{"compound": "Ti2V3C4", "space_group": "C2/m, #12", "method": "r2SCAN meta-GGA", "occupied V d-band center [eV]": -2.91}